Calculations on indium at the molybdenum position in orthorhombic MoP2 (space group #36) (on 1 of 12 sublattice sites) with PET-MAD-S 1.6 (machine-learned potential) yield a ΔE_sub of 3.60 eV.
With HSE06+D3, we obtain for phosphorus at the selenium position (site 2 of 2) in orthorhombic O2Se (space group #26) (on 1 of 8 sublattice sites) a lattice parameter along the a axis of 5.049 Å, a lattice constant b of 4.526 Å, a lattice constant c of 7.753 Å, an average bond length at the dopant site (3 nearest neighbors) of 1.552 Å and a ΔV/V (per-atom volumes) of -0.428 %.
With r²SCAN+D3(BJ), we obtain for the (10-11) surface of corundum-type V2O3 (space group R-3c) (6.0 Å film) a specific surface energy of 2.07 J m-2.
Calculations on La3YBi4 (space group Cmmm) with r2SCAN yield an atomic volume of 35.6 Å³/atom.
Calculations on triclinic AsInPd3 (space group #1) with PBEsol yield a lattice parameter along the a axis of 4.162 Å, a lattice constant b of 5.594 Å and a lattice constant c of 7.542 Å.
Calculations on the (0 0 1) face of orthorhombic Al3Ir (space group #63) (12.7-Å-thick slab) with PBEsol yield a specific surface energy of 2.01 J m-2.
Calculations on Nb5W4 (space group I4/mmm) with SevenNet-l3i5 (machine-learned potential) (remark: without LO-TO splitting) yield an ω_max(Γ) of 187 cm-1.
With r2SCAN, we obtain for orthorhombic C4N3Na4P (space group #42) an E_form of -0.09 eV atom⁻¹.
Calculations on orthorhombic Ga2S2Se2Sr (space group #66) with HSE06 yield a calculated largest eigenvalue gap in the neighborhood of the Fermi level of 3.250 eV and a calculated E_LUMO − E_HOMO of 3.250 eV.
With optB88-vdW, we obtain for monoclinic GaIr4Y4 (space group #12) a near-Fermi-level density of states (DOS, window half-width ≈ 0.4 eV) of 0.588 states/eV per atom.
With HSE12, we obtain for iron at the indium position (6-fold site) in trigonal In3Pt2 (space group #164) (5.56% Fe doping) a near-Fermi-level density of states (DOS, window half-width ≈ 0.4 eV) of 0.215 states/eV per atom, a degree of spin polarisation around EF of -11.68 %, a net magnetic moment of the simulation cell (spin only) of 3.723 Bohr magnetons and a largest on-site spin moment of 3.624 Bohr magnetons.
Calculations on the (0 1 0) face of orthorhombic BaGe2Ru2 (space group #70) (10.5-Å-thick slab) with r2SCAN yield an average nearest-neighbor distance ⟨dNN⟩ of 2.575 Å, a slab thickness d between the centres of the outermost atoms of 9.120 Å and a shortest interatomic contact of 2.347 Å.
Calculations on the (1 1 0) face of tetragonal Al2CoCuRu2 (space group #123) (6.1-Å-thick slab) with r2SCAN (remark: doubtful: it includes the strain energy of another functional's geometry) yield a specific surface energy of 2.18 J m-2.
When Ag2GeS3 (Cmc21) is measured, the formation enthalpy is -198 kJ/mol (298 K, EMF). Calculations on monoclinic Ag2GeS3 (space group #14) with PBEsol yield an E_form of -0.22 eV atom⁻¹.
Calculations on Mn2Fe2NiPd2 (space group I4mm) with r2SCAN (remark: doubtful: the cell and its end members may not have kept one structure) yield an alloy formation enthalpy from the Imm2 parent compounds Mn2Fe2Pd3 and Mn2Fe2Ni3 of 65.22 meV/atom.
With r²SCAN+SOC, we obtain for monoclinic AlPt6Y2 (space group #12) a calculated Eg of 0.00 eV.